Simulation summary

When the point defect Li_{Ge} in diamond-cubic germanium in Fd-3m, #227 (charge state -1, 2 unpaired electrons) is calculated with GGA-PBEsol (remark: rough, as its electronic state depends on the k-points; the host's gap nearly or wholly closes in this functional; rough, as an atom is too loosely held to be harmonic), the on-site force constant of Li (softest direction) is 4.6 eV/Å², the on-site force constant of Li (intermediate direction) is 4.6 eV/Å² and the on-site force constant of Li (stiffest direction) is 5.1 eV/Å².
When interstitial Li in β-Ga2O3 in C2/m (charge +1) is calculated with HSE, the on-site force constant of Li (softest direction) is 3.2 eV/Å², the on-site force constant of Li (intermediate direction) is 5.8 eV/Å² and the on-site force constant of Li (stiffest direction) is 16.4 eV/Å².
We ran GGA-PBEsol on the point defect Li_{Ga} in zinc-blende gallium arsenide in F-43m, #216 (net charge -2 e) (remark: from a small supercell, whose images affect the defect strongly) and found that its on-site force constant of Li (in any direction) is 4.7 eV/Å².